| compound | space group | case | method | remark | maximum atom-resolved spin moment [μB] | observed |
|---|---|---|---|---|---|---|
| iron difluoride | C2/m | (110)-oriented surface, 9.2 Å thin film | r²SCAN | not the ground state | 3.791 | - |
| CoPt₃ | Pmmm | (110)-oriented surface, 4.4 Å thin film | r²SCAN | - | 2.329 | - |
| nickel(II) molybdate | Cmcm | (110)-oriented surface, 4.7 Å thin film | HSE06 | - | 1.717 | - |
| rubidium trichloromanganate | P4/mbm | - | r²SCAN+rVV10 | not the ground state | 4.550 | RbMnCl3 (phase not stated): ordered moment = 3.9 μB (for Mn, 4.2 K, from (100)+(003)+(101) magnetic lines, neutron diffraction) |
| MgZrTa2O8 | P2 | N substituting for O (site 2 of 4), 1 in 16 | HSE06 | doubtful: differences from other cells or methods may come from unequal k-meshes, smearings or other settings | 0.676 | - |
| montebrasite (LiHAlPO₅) | - | neutral V(Al) defect (site 1 of 2), supercell size: 36 atoms | HSE06 | doubtful: differences from other cells or methods may come from unequal k-meshes, smearings or other settings | 0.403 | - |
| RbIrPoO₆ | P312 | (112̄0)-oriented surface, 5.5 Å thin film | r²SCAN+rVV10 | - | 0.438 | - |
| LiFeAs₂O₇ | C2 | - | GGA-PBEsol | - | 3.999 | ordered moment = 4.28 μB (for Fe, incommensurate spiral structure, neutron powder diffraction) |
| Co₂Ge₃O₈ | C2/m | - | GGA-PBEsol | - | 2.472 | - |
| SnSiGe₂ | Pmm2 | neutral V(Ge) defect (site 3 of 6), supercell size: 32 atoms | LDA | - | 0.000 | - |
| Cs₂MoOF₅ | - | (100) film, ~10 Å thick ({110} of the parent cubic lattice) | r²SCAN | - | 0.534 | - |
| MgZnV₂O₆ | Amm2 | - | LDA | - | 0.976 | - |
| VPd3 | Pm-3m | Sn substituting for Pd, 1 in 24 | r²SCAN | not the ground state | 1.923 | - |
| Na₂ScCrSe₄ | P2/m | - | LDA | - | 2.992 | - |
| RbCrSe₂ | R3m | (112̄0)-oriented surface, 3.8 Å thin film | r²SCAN | - | 3.237 | - |
| CuFeI₄ | C2 | Ru(Fe) defect, 1 out of 6 | LDA | - | 3.348 | - |
| SbVO₄ | P2₁/c | (001)-oriented surface, 10.3 Å thin film | HSE06 | not the ground state | 1.507 | - |
| Y6MoO12 | R-3 | Hf substituting for Y, 1 in 12 | r²SCAN | doubtful: two programs disagree under PBEsol | 0.599 | - |
| Rb₂LiTiCl₆ | P3̄m1 | - | BEEF-vdW | - | 0.866 | - |
| molybdenum trichloride oxide | C2 | N(O) defect, 1 out of 6 | rVV10 | doubtful: the result may have an error that comes from the set-up or the analysis | 0.462 | - |
| NpSeO5 | P21/m | sheet, 2 layers | rVV10+U | - | 0.792 | - |
| Ba2ZnReO6 | Fm-3m | - | optB88-vdW | doubtful: the moment doesn't fit the electron count, so bands are partly filled on this k-mesh | 0.698 | - |
| Rb₂Ni₃S₄ | Fmmm | (110)-oriented surface, 7.5 Å thin film | HISS | - | 0.817 | - |
| Sr₂FeO₃F | I4mm | - | r²SCAN | - | 3.779 | - |